Calculated properties

| Compound | Symmetry | System | Functional | Density of states within about 0.4 eV of the Fermi energy [states/eV per atom] |
|---|---|---|---|---|
| calcium iridium aluminum silicide (CaIrAl4Si2) | P4/mmm, No. 123 | Ni_Si center, 1/8 substitution | HSE06 | 0.232 |
| Mg2Ga intermetallic | P31c, No. 159 | In_Ga center (site 1 of 2), 1/18 substitution | r²SCAN | 0.311 |
| Rh3Pd intermetallic | P4/mmm, No. 123 | Ir_Rh center (next to 12 Rh), 1/24 substitution | mBEEF | 1.346 |
| HfCuAl2 intermetallic | P4/mmm, No. 123 | Zr_Hf center, 1/8 substitution | r²SCAN | 0.351 |
| Zr5ZnSn3 intermetallic | P6_3/mcm, No. 193 | Al_Zn center, 1/4 substitution | HSE06 | 0.550 |
| MgPdAu6 intermetallic | Fmmm, No. 69 | - | r²SCAN | 0.312 |
| Y2C2Se | P-1, No. 2 | B_C center (site 2 of 2), 1/12 substitution | LDA | 0.284 |
| Pt3Al | I4/mcm | Au substituting for Al, 1 in 8 | PBEsol | 0.664 |